Simulation summary

PBEsol ΔSCF on r²SCAN geometries predicts that a Pt atom (bonded to 9 Pt at 2.67 to 2.92 Å and 1 Hf at 3.44 Å; in the electrode's outer plane) in a stack of amorphous HfO2 between Pt(111) electrodes (remark: atoms' shifts narrowly missed their lab check; one small model of the interface; the stack has a lower, rebuilt form) has a shift in Pt 4f binding energy from its average over the electrode's interior platinum atoms of -0.19 eV, a Pt 4f BE shift due to initial-state effects, relative to the average BE inside the electrode of -0.34 eV and a screening part of the Pt 4f XPS chemical shift, measured from the mean peak position inside the electrode of 0.15 eV.